Computed values

Pb<sub>3</sub>S<sub>2</sub>Se in Cmcm by PET-OMAD-S (machine-learned potential) -> volume per atom 26.6 Å³ per atom